First-principles data

Q: What does DFT-PBEsol give for niobium tetratelluride (NbTe4) [P4/mcc]?
A: The Hill shear modulus is 21.19 GPa, the polycrystalline Young's modulus (Hill) is 53.88 GPa, the stiffness matrix element C11 is 87.69 GPa, the stiffness matrix element C12 is 18.84 GPa, the stiffness matrix element C13 is 15.85 GPa and the stiffness matrix element C33 is 78.37 GPa.

Task: estimate the MACE-MPA-0 (machine-learned potential) result for Zr2InN [R3m].
Answer: Hill shear modulus 66.87 GPa, polycrystalline Young's modulus (Hill) 173.7 GPa, stiffness matrix element C11 229.3 GPa, stiffness matrix element C12 92.18 GPa, stiffness matrix element C13 101.7 GPa and stiffness matrix element C33 249.0 GPa

Q: What does PET-MAD-S 1.6 (machine-learned potential) give for Cd4S2SeTe [P-4m2]?
A: The Hill shear modulus is 16.05 GPa, the polycrystalline Young's modulus (Hill) is 43.53 GPa, the stiffness matrix element C11 is 77.56 GPa, the stiffness matrix element C12 is 30.17 GPa, the stiffness matrix element C13 is 44.02 GPa and the stiffness matrix element C33 is 61.48 GPa.

Q: What does PET-OMAD-S (machine-learned potential) give for WRh5 [P-62m]?
A: The Hill shear modulus is 130.0 GPa, the polycrystalline Young's modulus (Hill) is 341.4 GPa, the stiffness matrix element C11 is 478.5 GPa, the stiffness matrix element C12 is 209.1 GPa, the stiffness matrix element C13 is 213.2 GPa and the stiffness matrix element C33 is 510.0 GPa.